r2SCAN+rVV10 predicts that BiAgSbS<sub>4</sub> [Imma] has a shortest Ag–S bond length of 2.50 Å, a shortest Sb–S bond length of 2.62 Å and a shortest Bi–S bond length of 2.80 Å. r2SCAN meta-GGA predicts that InZrY<sub>2</sub>C [P4/mmm] has a DOS at E<sub>F</sub> of 0.41 per eV per atom. r2SCAN+U predicts that Fe<sub>2</sub>Ra<sub>3</sub>O<sub>6</sub> [I4/mmm] has an electron DOS effective mass of 1.2 m_0, a CB effective density of states at room temperature of 3.2e+19 per cm³, an E(next same-spin CB) − E(lowest CB) of 0.61 eV, an effective mass of a hole (m*<sub>h</sub>) of 1.7 m_0, a valence band DOS mass of 8.9 m_0 and a valence band effective density of states N<sub>v</sub> at room temperature of 6.6e+20 per cm³. r2SCAN meta-GGA gives Sn<sub>2</sub>CoMg<sub>2</sub> [P2<sub>1</sub>/m] a C<sub>46</sub> of 3.5 GPa.